formula; space group; case; method; remark; result
B5P2AsSb2; Imm2; -; r2SCAN; -; volume per atom 14.5 Å³ per atom
Mo4V; R-3m; Nb_{V} center, 1 in 7; SOGGA; doubtful: it includes the strain energy of another functional's geometry; substitution energy 0.17 eV
KSrBi; P63/mmc; (10-10) surface, 10.2 Å film; r2SCAN+D3(BJ)-ATM+SOC; doubtful: it includes the strain energy of another functional's geometry; surface energy γ 0.88 J/m^2
GeSiC3; Imm2; -; r2SCAN; doubtful: the average over energy may be far from the value at the Fermi level itself, and can even change the other way; N(E) within ~0.4 eV of E_F 0.081 states/eV per atom
Cd2K2STe2; C2/m; Cl_{S} center, 1 in 4; PBEsol+D3; -; "calculated maximum gap around the Fermi energy 1.346 eV; calculated energy separation between the highest filled and lowest empty states 0.000 eV"
Al2PdFe2B2; Cmmm; (100) surface, 4.3 Å film; PBEsol; -; surface energy γ 2.79 J/m^2
Al4SrBaS4Se4; C222; -; LMBJ; -; harmonic average of the effective mass of holes over crystal directions 1.004 m0
CrRbSe2; P-3m1; -; HSE06; -; magnetization M 0.75 μ_B/atom
Sn3SiGe4; Cm; V_{Sn}^× center (site 1 of 6), 48-atom cell; BEEF-vdW; doubtful: a label or description may not fit the structure that was computed; N(E) within ~0.4 eV of E_F 0.156 states/eV per atom
TlNO2; P3121; -; PBEsol; -; "harmonic average of the effective mass of holes over crystal directions 1.304 m0; modulus of rigidity (Hill average) 10.19 GPa; Hill-averaged Young's modulus 27.12 GPa; c11 41.76 GPa; c12 20.31 GPa; c13 18.27 GPa"
AlAu5; P-62m; H_{i}^× center, 36-atom cell; PBEsol; -; largest displacement of a host atom 0.266 Å
PbCo2La2Ge3Si2; C2; -; PBEsol; -; "N(E) within ~0.4 eV of E_F 0.391 states/eV per atom; modulus of rigidity (Hill average) 57.64 GPa; Hill-averaged Young's modulus 145.5 GPa; highest zone-center phonon frequency of the computed cell 377.3 cm^-1; enthalpy of mixing ΔH_mix from the I4mm end members LaCoGe2Si and LaCoPb2Si 30.27 meV per atom; Poisson's ratio (Voigt–Reuss–Hill average) 0.262"